DFT results

formula  space group  case  functional  remark  result
CRb  Pnma, #62  neutral C vacancy (5-fold site), rubidium-rich, 32 atoms/cell  r²SCAN  -  energy of formation 3.8 eV
MnNb2S6  C2/m, #12  -  r2SCAN+rVV10  not the ground state  density of states within about 0.2 eV of the Fermi energy 0.269 states/eV per atom; spin polarization around the Fermi energy -59.61 %; maximum local spin moment 3.234 μB
GaI5Na4  C2/m, #12  (100)-oriented surface, t_film = 19.7 Å  SCAN  doubtful: it includes the strain energy of another functional's geometry  surface energy 0.3 J/m^2
Al3Pt4Sc  R-3m, #166  -  optB88-vdW  -  density of states within about 0.4 eV of the Fermi energy 0.320 states/eV per atom